| Crystal | Space group | Method | Magnetic moment per atom [Bohr magnetons per atom] |
|---|---|---|---|
| tetragonal FOTb | P4/nmm, No. 129 | HSE | 2.0 |